compound	system	method	Hf–Cl bond length (avg.) [Å]	average Hf–Ow bond distance [Å]	H-bond count with outer waters (solute as donor)	nHB accepted from outer-shell waters
uncharged aqueous species [HfCl4(H2O)2]	octahedral, singlet	B3LYP-D4/C-PCM with 12 explicit outer waters	2.475	2.140	4	3